Calculated properties

Calculations on Au(Si) in eta-Fe5Si3 (1 in 12) with DFT (r2SCAN) yield a density of states within about 0.4 eV of the Fermi level of 0.580 states/eV per atom, a spin polarisation near the Fermi level of -51.56 %, a net spin moment of the cell of 41.25 μB and a largest spin moment on one atom of 2.910 μB.
With hybrid DFT (HSE06), we obtain for Ta substituting for Ti (site 2 of 2) in Zr2Ti3C5 [Immm] (1 in 15) a density of states within about 0.4 eV of the Fermi level of 0.109 states/eV per atom.
With hybrid DFT (HSE06), we obtain for a neutral N vacancy (site 6 of 6) in Zr2Ti3NbN6 [Pmm2] (48-atom cell) a density of states within about 0.4 eV of the Fermi level of 0.336 states/eV per atom.
With rMS-RPBEl, we obtain for Cu3Au-type TiIr3 a density of states within about 0.4 eV of the Fermi level of 0.700 states/eV per atom.
Calculations on AlFeNi2C [P4/mmm] with rev-vdW-DF2 yield a density of states within about 0.4 eV of the Fermi level of 0.548 states/eV per atom, a spin polarisation near the Fermi level of 10.07 % and a largest spin moment on one atom of 0.690 μB.
With DFT (r2SCAN), we obtain for RuPt4NiSi4 [Pm] a density of states within about 0.4 eV of the Fermi level of 0.402 states/eV per atom.
With DFT (r2SCAN), we obtain for neutral V(Hf) in Hf2Zr3MoN6 [P31m] (36-atom cell) a density of states within about 0.4 eV of the Fermi level of 0.382 states/eV per atom.
Calculations on Sr substituting for La (next to 6 La, 2 Mg and 6 Zn) in MgLa4Zn3 [Pmmm] (1 in 16) with DFT (PBEsol) yield a density of states within about 0.4 eV of the Fermi level of 0.947 states/eV per atom.
With HLE17, we obtain for a neutral Cr vacancy (next to 8 Cr) in V3Cr5 [Im-3m] (32-atom cell) a density of states within about 0.4 eV of the Fermi level of 1.006 states/eV per atom.
With SG4, we obtain for a neutral Cu-on-Zn antisite in Cu3Zn [C2/m] (32-atom cell) a density of states within about 0.4 eV of the Fermi level of 0.274 states/eV per atom.
With DFT (PBEsol), we obtain for Zn(Al) (site 3 of 8) in Ti2TaMoAl8 [Pmm2] (1 in 16) a density of states within about 0.4 eV of the Fermi level of 0.522 states/eV per atom.
With optB88-vdW, we obtain for Ti3VMoC5 [Cm] a density of states within about 0.4 eV of the Fermi level of 0.378 states/eV per atom.
With DFT (PBEsol), we obtain for N(O) (site 8 of 8) in HfNbTi2O8 [Pmm2] (1 in 16) a density of states within about 0.4 eV of the Fermi level of 0.225 states/eV per atom.
With DFT (r2SCAN), we obtain for Zn substituting for Fe in FeN2 [Pnnm] (1 in 8) a density of states within about 0.4 eV of the Fermi level of 0.553 states/eV per atom.
Calculations on Sn(In) in Mg2Rh3In [P4/mmm] (1 in 4) with WC yield a density of states within about 0.4 eV of the Fermi level of 0.461 states/eV per atom.
Calculations on HfZrTi2N4 [R-3m] with DFT (PBEsol) yield a density of states within about 0.4 eV of the Fermi level of 0.381 states/eV per atom.
Calculations on Y(Zr) in Zr2Si [I4/mcm] (25% Y) with DFT (PBEsol) yield a density of states within about 0.4 eV of the Fermi level of 0.898 states/eV per atom.
Calculations on Zn(Ga) (10-fold site) in MoGa5 [C2/c] (1 in 30) with optPBE-vdW yield a density of states within about 0.4 eV of the Fermi level of 0.263 states/eV per atom.
With HSEsol, we obtain for neutral Pt(Ga) in CaPtGa [P-6m2] (36-atom cell) a density of states within about 0.4 eV of the Fermi level of 0.435 states/eV per atom.
With hybrid DFT (HSE06), we obtain for Ta2W3 [Fmmm] a density of states within about 0.4 eV of the Fermi level of 0.500 states/eV per atom.
Calculations on neutral Al(La) in La2Ag3GaAl4 [P-4m2] (30-atom cell) with DFT-LDA yield a density of states within about 0.4 eV of the Fermi level of 0.466 states/eV per atom.
With DFT (PBEsol), we obtain for Au(Cu) in LaNi4Cu [P-6m2] (1 in 6) a density of states within about 0.4 eV of the Fermi level of 0.999 states/eV per atom, a spin polarisation near the Fermi level of -15.84 % and a largest spin moment on one atom of 0.177 μB.
Calculations on Ni(Cu) in SrAu2Cu [R-3m] (1 in 8) with DFT (r2SCAN) yield a density of states within about 0.4 eV of the Fermi level of 0.333 states/eV per atom.
Calculations on neutral O(i) in Hf2GaBi3 [P-4m2] (24-atom cell) with BLYP yield a density of states within about 0.4 eV of the Fermi level of 0.462 states/eV per atom.
Calculations on Zn(Si) (next to 6 Ni and 2 Si) in PtNi3Si4 [P21/m] (1 in 16) with r2SCAN+SOC yield a density of states within about 0.4 eV of the Fermi level of 0.254 states/eV per atom.
With BEEF-vdW, we obtain for Cd(Zn) (next to 4 Au and 4 Zn) in ZrAuZn2 [F-43m] (1 in 16) a density of states within about 0.4 eV of the Fermi level of 0.362 states/eV per atom.
Calculations on W(Mn) in MnB2 [P6/mmm] (1 in 8) with DFT-LDA (remark: not the ground state) yield a density of states within about 0.4 eV of the Fermi level of 0.456 states/eV per atom, a spin polarisation near the Fermi level of -4.08 %, a net spin moment of the cell of 11.57 μB and a largest spin moment on one atom of 1.663 μB.
Calculations on Y2IrPdC [P4/mmm] with SCAN yield a density of states within about 0.4 eV of the Fermi level of 0.388 states/eV per atom.
Calculations on Ca substituting for La in La4Si3 [I-43d] (12.5% Ca) with rSCAN yield a density of states within about 0.4 eV of the Fermi level of 0.653 states/eV per atom.
With rVV10, we obtain for Bi substituting for Ti in W2TiMoTe8 [Pmm2] (1 in 4) a density of states within about 0.4 eV of the Fermi level of 0.419 states/eV per atom.
Calculations on Sc2Ru4GaAl [P4/mmm] with DFT (r2SCAN) yield a density of states within about 0.4 eV of the Fermi level of 0.954 states/eV per atom.
Calculations on SnSi3 [C2/m] with DFT-LDA yield a density of states within about 0.4 eV of the Fermi level of 0.194 states/eV per atom.